formula	space group	theory	result
orthorhombic YCoAl4	Cmcm	r²SCAN	cell volume per atom 17.0 Å3/atom
rhombohedral Bi2Ge3S6	R3m	r2SCAN+rVV10	threshold photon energy ħω_ib for interband absorption 0.37 eV; solar absorptance of an opaque sample 56 %; T_lum (film thickness 10 nm) 25 %; width of the hyperbolic region 0.00 eV; interband ε_2 averaged over 800–2500 nm 9.4
TiNb2Rh	P4mm	r²SCAN	bulk modulus B_0 186 GPa
monoclinic Ba12Pt5As	C2/m	r2SCAN+rVV10	E_f -0.71 eV per atom
monoclinic C26H30O19	C2	r2SCAN+rVV10	mean Bader atomic volume of carbon 7.4 Å³; mean Bader atomic volume of hydrogen 4.1 Å³; mean Bader atomic volume of oxygen 15.8 Å³
monoclinic Sr2GaTaO6	C2/m	HSE06	theoretical smallest valence-to-conduction band separation at the same k-point 5.69 eV; theoretical band gap including spin-orbit coupling 5.61 eV; theoretical minimum direct band gap with spin-orbit coupling 5.61 eV
monoclinic K2NaAgF4	P2/m	r2SCAN + SOC	r²SCAN bandgap including SOC 2.99 eV
orthorhombic Ba2CuGe3	Fmmm	r²SCAN	R(450 nm) 39 %; R(550 nm) 43 %; R(633 nm) 43 %; R(650 nm) 42 %
trigonal HgNiOsO6	P312	r2SCAN+U shifted to the HSE06 gap	n_⊥c (λ = 589 nm) 3.53; n_c(589 nm) 3.84
monoclinic Sm4Fe3B6	C2/m	r²SCAN	plasma frequency 1.45 eV; root-mean-square Fermi velocity 2.13 ×10⁵ m/s; ρλ 52.4 ×10⁻¹⁶ Ω m²; lowest plasma frequency ω_p 1.17 eV; maximum Drude plasma frequency 1.71 eV; figure of merit ρλ along the optimal transport axis 39.5 ×10⁻¹⁶ Ω m²
triclinic Au3AlBi	P-1	HSE06	theoretical band gap including spin-orbit coupling 0.00 eV
monoclinic CsRbSiTe2S	C2/m	r2SCAN+rVV10	abs(C_Q) for S 22.0 MHz; max. NQR freq. (S) 11.5 MHz
triclinic C11H11NO5	P-1	r2SCAN+rVV10	V_zz at the N nucleus -2.52 ×10²¹ V/m²; EFG asymmetry parameter η at the N site 0.05; abs(C_Q) for N 1.24 MHz; max. NQR freq. (N) 0.948 MHz
monoclinic Zn2FeTa2O8	C2/c	r2SCAN+U	net spin moment 0.00 μB per atom
rhombohedral Cr2RhC	R-3m	r²SCAN	⟨μ_spin(Cr)⟩ including induced moments 1.86 μ_B
tetragonal SrPd2ZnGa	I-4m2	r²SCAN	volume-normalised absorption cross-section of a small spherical particle in water over 400–700 nm 28 μm²/μm³; volume-normalised absorption cross-section of a small spherical particle in water over 700–1350 nm 3.9 μm²/μm³